crystal	system	method	remark	ΔE_elec of reaction [eV]	ΔG at 200 °C with each gas at 1 bar [eV]	ΔG at 300 °C with each gas at 1 bar [eV]	ΔG at 400 °C with each gas at 1 bar [eV]
reaction Ru(cymene)(chd)(g) + 5/2 CH3OH(g) → Ru(s) + 8 C2H4(g) + 5/2 CO(g)	chd: 1,3-cyclohexadiene, cymene: p-cymene	rev-vdW-DF2	this method missed its lab check, putting depositions too far uphill	6.90	0.58	-0.58	-1.73
MoCl4(g) + 4 SiH(CH3)3(g) → Mo(s) + 4 SiCl(CH3)3(g) + 2 H2(g)	-	r2SCAN+rVV10//rev-vdW-DF2	this method missed its lab check, putting depositions too far uphill	-3.47	-3.76	-3.81	-3.87